DFT results

We ran DFT (LDA) on MoGeSi (space group I4mm, tetragonal) and found that its calculated electronic band gap is 0.00 eV.